Simulation summary

At the DFT-HSE06 level, neutral antisite W on the Se sublattice (site 2 of 4) in trigonal NbW3Se4Te4 (space group P3m1) (pure-element reservoirs, 36-atom supercell) (remark: doubtful: it includes the strain energy of another functional's geometry) shows a defect formation energy of 5.59 eV.
At the BEEF-vdW level, a neutral vacant S site (site 1 of 2) in monoclinic Ge7S2SeTe4 (space group Cm) (pure-element reservoirs, 42-atom supercell) (remark: doubtful: it includes the strain energy of another functional's geometry) shows a defect formation energy of 1.83 eV.
According to DFT-PBEsol, neutral antisite Ba on the Mg sublattice in tetragonal BaMg2InGa (space group I4mm) (pure-element reservoirs, 25-atom supercell) has a defect formation energy of 1.06 eV.
According to r2SCAN+rVV10, neutral antisite W on the Se sublattice (site 5 of 6) in monoclinic TaW3S2Se6 (space group Pm) (pure-element reservoirs, 24-atom supercell) has a defect formation energy of 5.73 eV.
According to DFT-HSE06, neutral antisite As on the Al sublattice (site 1 of 3) in orthorhombic Ga4Al3P4As3 (space group Imm2) (pure-element reservoirs, 28-atom supercell) (remark: doubtful: it includes the strain energy of another functional's geometry) has a defect formation energy of 3.18 eV.
According to DFT-HSE06, a neutral Y-on-In antisite in Y3NiIn3Si2 (space group P31m) (27-atom cell, from the pure elements) (remark: doubtful: it includes the strain energy of another functional's geometry) has a defect formation energy of 0.04 eV.
According to WC, a neutral Mn-on-Mo antisite in TaNbMoMn (space group F-43m) (32-atom cell, from the pure elements) (remark: doubtful: it includes the strain energy of another functional's geometry) has a defect formation energy of -0.01 eV.
According to DFT-r2SCAN, a neutral H interstitial defect in monoclinic ordered CdSe0.75Te0.25 (space group Pm) (pure-element reservoirs, 32-atom supercell) has a defect formation energy of 2.07 eV.